Computed values

With transition-state theory on optB88-vdW//r2SCAN+rVV10 (no better than guessing on published processes), we obtain for the initial uptake of GeH4 with no inhibitor on bare Si(100)-p(2x2) slab with buckled dimers compared with an amorphous HfO2 slab terminated by 6.7 OH per nm² (gas-phase precursor at a pressure of 10 Pa) (remark: r2SCAN+rVV10 missed its lab check on sticking probabilities; first steps on ideal surfaces, not a film's selectivity; one patch of a glass that a learned potential made; the limits are for a further step that takes 1 s or no time; this approach missed its lab check on selectivity; uptake on bare Si may be too low) a lower bound on log10 of the ratio of the uptake rate on bare Si to that on HfO2 at 400 °C of 5.6, a lower bound on log10 of the ratio of the uptake rate on bare Si to that on HfO2 at 500 °C of 5.1, a lower bound on log10 of the ratio of the uptake rate on bare Si to that on HfO2 at 600 °C of 4.1, an upper bound on log₁₀[r_uptake(bare Si)/r_uptake(HfO2)] at T = 400 °C of 10.0, an upper bound on log₁₀[r_uptake(bare Si)/r_uptake(HfO2)] at T = 500 °C of 8.8 and an upper bound on log₁₀[r_uptake(bare Si)/r_uptake(HfO2)] at T = 600 °C of 7.3.